DFT results

monoclinic ZrO2 (P21/c), Si on Zr's site next to Si on Zr's site, charge +1, spin 1/2, about C1 symmetry, nucleus: Zr with 7 O at 2.04 to 2.37 Å, 2.16 Å from the atom with the most spin by r2SCAN on HSE06 geometries (remark: the isotropic part lacks core polarization; in a test radical the isotropic part was over 25% off the all-electron value) => axial ⁹¹Zr hyperfine coupling b (A∥ = a + 2b) -0.37 MHz